First-principles data

With r²SCAN, we obtain for MoRu2H3 [P3m1] a bulk modulus K of 281 GPa.

With r²SCAN, we obtain for SrIr2Ge2 [I4/mmm] a bulk modulus K of 105 GPa.

With r²SCAN, we obtain for CLa2N2O2 [P-3m1] a bulk modulus K of 105 GPa.

With r²SCAN, we obtain for Cr5B3 [I4/mcm] a bulk modulus K of 312 GPa.

With r²SCAN, we obtain for As3PbRh4 [Imm2] a bulk modulus K of 154 GPa.

With r²SCAN, we obtain for ordered W0.5Mo0.5NiSi [Cmc21] a bulk modulus K of 279 GPa.

With r²SCAN, we obtain for Al5Mo [P6322] a bulk modulus K of 133 GPa.

Calculations on CaSi2 [I41/amd] with PBE yield a bulk modulus K of 60 GPa.

Calculations on CuP4Rh3Sr2 [P-4m2] with r²SCAN yield a bulk modulus K of 83 GPa.

Calculations on YPd2Si2 [I4/mmm] with r²SCAN yield a bulk modulus K of 142 GPa.

With PBE, we obtain for Bi2EuMg2 [P-3m1] a bulk modulus K of 34 GPa.

With r2SCAN+U, we obtain for cubic perovskite AgF3Ni a bulk modulus K of 103 GPa.

With r²SCAN, we obtain for GdNiC2 [Cc] a bulk modulus K of 165 GPa.

With r²SCAN, we obtain for Mn2CoZn2 [I4/mmm] a bulk modulus K of 117 GPa.

Calculations on C6CoCs2LiN6 [Fm-3m] (nonmagnetic calculation) with r2SCAN+rVV10 yield a bulk modulus K of 32 GPa.

With r2SCAN+rVV10, we obtain for MgO12Rb2Sb4 [C2/m] a bulk modulus K of 58 GPa.

Calculations on Ag3Au2In5Se10 [C2] with r2SCAN+rVV10 yield a bulk modulus K of 39 GPa.

With r²SCAN, we obtain for Au3Gd4Ir [Im-3m] a bulk modulus K of 100 GPa.

With PBE, we obtain for B2ErNi2 [C2/c] a bulk modulus K of 166 GPa.

Calculations on AgHgTe2Tl [Pnma] (nonmagnetic calculation) with r2SCAN+rVV10 yield a bulk modulus K of 32 GPa.

Calculations on MgAu3 [Pmmn] with r²SCAN yield a bulk modulus K of 126 GPa.

With r2SCAN+rVV10, we obtain for F8GeTh [Cm] a bulk modulus K of 33 GPa.

Calculations on BC2Sc2 [I4/mmm] with r²SCAN yield a bulk modulus K of 148 GPa.

With r²SCAN, we obtain for Be2NiZr [R-3m] a bulk modulus K of 140 GPa.